Simulation summary

Compound & Space group & Method & Calculated band gap [eV] \\
\hline
B19 TiPt & Pmma, orthorhombic & DFT-LDA & 0.00 \\
KLiS & F-43m & HSE06@PBE & 3.77 \\